Simulation summary

- Mg4Co in I4/m, V_{Co}^0, 60-atom host supercell: r²SCAN mean outward NN displacement Δr around the defect 0.006 Å, largest atomic shift in the host crystal 0.049 Å
- Ca2PtAu in P4/mmm, In substituting for Au, 1 in 8: r²SCAN mean density of states in a window of roughly ±0.4 eV centred on E_F 0.414 states/eV per atom
- Ir4Al, (100) thin film, approximately 9 Å thick, {310} in cubic notation, with platinum replacing the outermost iridium: BEEF-vdW work function φ 5.25 eV
- Ge2SeTe in P21/m, two-dimensional crystal, 1L: HSE06 EA 3.50 eV
- CaV2O6 in C2/m: LDA calculated largest energy gap near the Fermi level 2.699 eV, calculated HOMO-LUMO energy gap ΔE_HL 2.699 eV
- Ti4Ir3 in P63/m, neutral C interstitial, 28-atom cell: HSE06 mean density of states in a window of roughly ±0.4 eV centred on E_F 0.527 states/eV per atom
- Zr4S7Se, two-dimensional crystal: r²SCAN EA 5.25 eV
- CoGeTe(0 0 1) surface in Pbca, 5.5 Å thick film: HISS+SOC calculated E_g^dir 1.026 eV; vs expt.: bulk CoGeTe (orthorhombic, Pbca): band gap = 0.6 eV (approximate)
- NiCu2Sn4 in C2/m: vdW-DF2 (remark: doubtful: it includes the strain energy of another functional's geometry) heat of formation 0.26 eV/atom
- Ti3WAl2 in P4/mmm, Cr_{W}, 1-in-4 replacement: MS1 (remark: doubtful: it includes the strain energy of another functional's geometry) substitution energy 0.29 eV
- GaP in R-3m, (0001) surface, 12.7 Å film: PBEsol+D3 (remark: doubtful: it includes the strain energy of another functional's geometry) E_surf 1.80 J/m2; vs expt.: GaP (zinc-blende, F-43m): surface energy = 1.9 J/m² ((110) face)
- Sr5N2Se2 in C2/m: PBEsol (remark: without LO-TO splitting) ω_max(Γ) 365 cm⁻¹
- half-Heusler MnRhSb: LDA mean density of states in a window of roughly ±0.4 eV centred on E_F 0.606 states/eV per atom, spin polarization around the Fermi energy 33.65 %, largest local spin magnetic moment μ_spin 3.151 μ_B, magnetocrystalline anisotropy energy (positive for an easy axis) 0.000 meV/atom, magnetocrystalline anisotropy constant K (K > 0 for an easy axis) 0.000 MJ/m³, orbital moment m_orb of the most strongly magnetic element 0.045 μ_B
- Sr7CaNi2S12 in R32: B1WC (remark: doubtful: it includes the strain energy of another functional's geometry) alloy formation enthalpy from the R-3c parent compounds Ca4NiS6 and Sr4NiS6 -11.51 meV/atom
- TaW2S3Se3 in Cm, two-dimensional crystal, 1L: rVV10 (remark: doubtful) work function φ 5.27 eV
- chalcopyrite CdGeAs2, Ag_{Cd}, 1-in-10 replacement: HSE06 calculated largest energy gap near the Fermi level 0.316 eV, calculated HOMO-LUMO energy gap ΔE_HL 0.000 eV; vs expt.: undoped CdGeAs2 (I-42d): band gap = 0.53 eV